DFT results

LAK on r²SCAN geometries gives an O atom (bonded to 3 In and 1 Ga; 3.61 Å from the defect) at interstitial H (charge +1; as a hydroxyl; nearest metals Ga at 2.4 Å, In at 2.6 Å, Ga at 2.9 Å, In at 2.9 Å and In at 3.1 Å) in amorphous In-Ga-O with In:Ga = 2:1 (remark: such values missed their lab check; a learned potential made the glass) a ¹⁷O quadrupole coupling constant (C_Q) of 2.60 MHz.
r²SCAN predicts that an O atom (bonded to 2 In, 1 Ga and 1 Zn; 2.37 Å from the defect) at an O vacancy holding one H (charge -1; as H on metal; the missing O was bonded to 3 In and 1 Zn; nearest metals Zn at 1.7 Å, In at 1.9 Å, In at 2.0 Å, In at 2.4 Å and Ga at 3.7 Å) in In-Ga-Zn oxide (amorphous, 2:1:1 metal atomic ratio) (remark: such values missed their lab check; a learned potential made the glass; it may ionize in a larger cell; metals trap two of the electrons, and in HSE06 such forms are almost never as stable as charge +1; the sign means little, as η is near 1) has a ¹⁷O quadrupole coupling constant (C_Q) of 3.28 MHz and an asymmetry parameter η of the electric field gradient tensor of 0.96.
r²SCAN gives an O atom (bonded to 3 Ga; 2.68 Å from the defect) at an O vacancy with one H 6.8 Å away (charge +1; as H on metal; the missing O was bonded to 2 In, 1 Ga and 1 Zn; the metals nearest to the vacant site are Zn at 1.9 Å, In at 1.9 Å, Ga at 2.3 Å, In at 2.5 Å and In at 3.4 Å) in In-Ga-Zn oxide (amorphous, 3:2:1 metal atomic ratio) (remark: such values missed their lab check; a learned potential made the glass; includes a lasting rearrangement of the glass) a ¹⁷O quadrupole coupling constant (C_Q) of 5.53 MHz and an asymmetry parameter η of the electric field gradient tensor of 0.42.
HSE06 on r²SCAN geometries predicts that an O atom (bonded to 4 In; 2.46 Å from the defect) at interstitial H (charge -1; as a hydroxyl; nearest metals In at 2.6 Å, In at 2.7 Å, In at 2.8 Å, In at 2.8 Å and In at 2.9 Å) in amorphous In2O3 (remark: such values missed their lab check; a learned potential made the glass; metals trap two of the electrons, and in HSE06 such forms are almost never as stable as charge +1; includes a lasting rearrangement of the glass) has a ¹⁷O quadrupole coupling constant (C_Q) of 4.48 MHz.